Compound, Space group, System, Functional, Remark, Result
VTe2 (vanadium telluride), Pa-3, -, v2-sregTM, -, net moment 1.00 μB per atom
K2Au4AsP, P1, -, HSE06, -, calculated band gap 0.95 eV
Ag2AuCu5 intermetallic, Amm2, at 15 gigapascals, LDA, -, volume 12.1 Å³ per atom
V4CrMn, P4/mmm, -, BLYP, doubtful: it includes the strain energy of another functional's geometry, energy of formation -0.12 eV per atom
Sr4In2Ge2BiAs, Pm, -, r²SCAN, -, calculated band gap 0.00 eV
LaNiGeN, P4/nmm, -, r²SCAN, -, energy of formation -1.01 eV per atom
CaVI4 (calcium vanadium iodide), P2/m, -, r2SCAN+rVV10, -, largest spin moment on one atom 2.661 μB
Ti2MoGe2Si4, C222, "biaxial ε_∥ = -0.75%, (100) plane", r²SCAN, -, lattice constant a 4.770 Å; lattice constant b 8.210 Å; lattice constant c 6.499 Å; density 5.863 g/cm³; mean distance to the nearest neighbour 2.532 Å; shortest distance from Ge to its first shell of neighbours 2.570 Å